Computed values

compound  symmetry  case  functional  remark  result
Sr2Ir4AlGe3  P-4m2  neutral Ge vacancy (4-fold site), 30-atom cell  r2SCAN  -  N(E) within ~0.4 eV of E<sub>F</sub> 0.372 states/eV per atom
inverse trirutile Cr2WO6  P42/mnm  (100) surface, 9.1 Å film  r2SCAN  not the ground state  magnetic moment 0.67 μ_B/atom
La<sub>2</sub>Ir<sub>4</sub>AsP<sub>3</sub>  P-4m2  lead incorporated on the arsenic sublattice, 1/4 substitution  r²SCAN+SOC  -  N(E) within ~0.4 eV of E<sub>F</sub> 0.469 states/eV per atom
MgCd<sub>4</sub>BeS<sub>3</sub>Te<sub>3</sub>  Cm  -  PBEsol  -  formation energy per atom -0.59 eV per atom
Ti<sub>3</sub>Ni<sub>2</sub>Si<sub>4</sub>  C2/m  -  r2SCAN  -  formation energy per atom -0.72 eV per atom
TiAg<sub>2</sub>Cu<sub>3</sub>Al<sub>4</sub>  Cm  (010) facet, 8.3 Å thick  HSE06  -  workfunction 4.25 eV
CaZr<sub>4</sub>Zn<sub>5</sub>  P4/mmm  (110) facet, 4.7 Å thick  r²SCAN+SOC  doubtful: it includes the strain energy of another functional's geometry  E<sub>surf</sub> 1.51 J/m^2
BaNi3Ga2  P-1  (001) surface, 13.9 Å film  vdW-DF  -  N(E) within ~0.2 eV of E<sub>F</sub> 0.738 states/eV per atom
Sc<sub>5</sub>Ag<sub>4</sub>Zn  P4/mmm  (110) facet, 4.8 Å thick  PBEsol  -  E<sub>surf</sub> 1.33 J/m^2
CrCuMn<sub>2</sub>O<sub>4</sub>F<sub>4</sub>  Immm  -  r2SCAN  -  N(E) within ~0.4 eV of E<sub>F</sub> 0.298 states/eV per atom; near-E<sub>F</sub> spin polarization 94.47 %; largest atomic spin magnetic moment 3.404 Bohr magnetons
Mn<sub>3</sub>Ge  R-3m  -  HSE06  doubtful  cell volume per atom 17.0 Å³ per atom
SmZn<sub>2</sub>Al<sub>2</sub>  I4/mmm  (100) facet, 4.1 Å thick  PBEsol  not the ground state  E<sub>surf</sub> 1.26 J/m^2
DyTaO4  P2/c  (010) surface, 10.9 Å film  MACE-MPA-0+D3(BJ) (machine-learned potential)  not the ground state  E<sub>surf</sub> 0.99 J/m^2
Pt2Pd9Ag  P4/mmm  neutral Pt vacancy, 24-atom cell  r²SCAN+rVV10  -  N(E) within ~0.4 eV of E<sub>F</sub> 1.404 states/eV per atom
GaAl<sub>2</sub>N<sub>3</sub>  C2/m  (100) facet, 18.5 Å thick  CHGNet 0.3.0 (machine-learned potential)  -  E<sub>surf</sub> 0.22 J/m^2
Cu<sub>2</sub>Ag<sub>4</sub>Au<sub>2</sub>Al  Cm  -  PBEsol  -  N(E) within ~0.4 eV of E<sub>F</sub> 0.297 states/eV per atom; formation energy referenced to the Cm phases of Ag<sub>4</sub>Au<sub>4</sub>Al and Cu<sub>4</sub>Ag<sub>4</sub>Al -9.247 meV atom⁻¹
spinel Mg<sub>2</sub>VO<sub>4</sub>  -  calcium incorporated on the magnesium sublattice, 1/8 substitution  PBEsol  -  N(E) within ~0.4 eV of E<sub>F</sub> 0.372 states/eV per atom; near-E<sub>F</sub> spin polarization 99.78 %; net magnetic moment of the simulation cell (spin only) 4 Bohr magnetons; largest atomic spin magnetic moment 0.833 Bohr magnetons
Hf<sub>4</sub>FeSi  P4/mcc  (110) facet, 9.0 Å thick  PBEsol  -  N(E) within ~0.2 eV of E<sub>F</sub> 1.013 states/eV per atom
CaPt<sub>4</sub>Si<sub>2</sub>  P4<sub>2</sub>/mnm  neutral vacant platinum site, pure-element reservoirs, 28-atom supercell  HSE06  doubtful: it includes the strain energy of another functional's geometry  defect formation enthalpy ΔH<sub>f</sub> 1.90 eV
NbTeBr3  P2/c  neutral Cu interstitial, 40-atom cell  r2SCAN  -  net magnetic moment of the simulation cell (spin only) 1 Bohr magnetons; largest atomic spin magnetic moment 0.670 Bohr magnetons
ZrPtPdIn  F-43m  (110) facet, 9.3 Å thick  PBEsol  -  workfunction 4.10 eV
CoPt5  Amm2  Pd substituting for Pt (site 3 of 5), 1 in 30  MACE-MPA-0 (machine-learned potential)  -  substitution energy -0.01 eV
SrMg<sub>8</sub>Zn<sub>4</sub>  I4/mmm  neutral nitrogen in an interstitial position, supercell size: 52 atoms  PBEsol  -  N(E) within ~0.4 eV of E<sub>F</sub> 0.396 states/eV per atom
Sr<sub>2</sub>CoTeO<sub>6</sub>  P2<sub>1</sub>/c  antimony incorporated on the cobalt sublattice, 1/4 substitution  r2SCAN  -  theoretical largest eigenvalue gap in the neighborhood of the Fermi level 0.566 eV; theoretical E<sub>LUMO</sub> − E<sub>HOMO</sub> 0.000 eV
Y<sub>5</sub>Ge<sub>3</sub>  P6<sub>3</sub>/mcm  lanthanum incorporated on the yttrium sublattice (8-fold site), 1/20 substitution  r2SCAN  -  lattice parameter along the a axis 8.524 angstrom; c-axis length 6.478 angstrom; doped-site bond distance d<sub>avg</sub>, averaged over the 8 nearest neighbours 3.182 angstrom; ΔV/V (per-atom volumes) 1.204 %
AuSb<sub>2</sub>F<sub>12</sub>  P-1  neutral vacant fluorine site (site 2 of 6), supercell size: 30 atoms  r²SCAN+D3(BJ)  -  largest displacement of a host atom 1.996 angstrom
ScIn<sub>2</sub>AlN<sub>4</sub>  Pm  -  PBEsol  -  elastic-constant Debye temperature T<sub>D</sub> 458.0 K
Ca<sub>3</sub>Al<sub>3</sub>Si<sub>2</sub>TaO<sub>14</sub>  P321  cadmium incorporated on the aluminum sublattice, 1/9 substitution  PBEsol  -  net magnetic moment of the simulation cell (spin only) 1 Bohr magnetons; largest atomic spin magnetic moment 0.188 Bohr magnetons
BaZnAlSi<sub>2</sub>  I-4m2  (100) facet, 6.7 Å thick  LDA  -  N(E) within ~0.2 eV of E<sub>F</sub> 0.529 states/eV per atom
Ir<sub>5</sub>Pd  P-3m1  platinum incorporated on the palladium sublattice, 25% Pt doping  LDA  -  N(E) within ~0.4 eV of E<sub>F</sub> 1.043 states/eV per atom
Cu<sub>2</sub>Pd<sub>4</sub>AuSn  Amm2  -  PET-MAD-S 1.6 (machine-learned potential)  -  transverse sound velocity v<sub>t</sub> of the polycrystalline aggregate 1.727 km/s; elastic-constant Debye temperature T<sub>D</sub> 234.7 K
WMo<sub>3</sub>S<sub>6</sub>Te<sub>2</sub>  Pm  niobium incorporated on the molybdenum sublattice (site 1 of 3), 1/6 substitution  HSE06  -  theoretical largest eigenvalue gap in the neighborhood of the Fermi level 0.666 eV; theoretical E<sub>LUMO</sub> − E<sub>HOMO</sub> 0.000 eV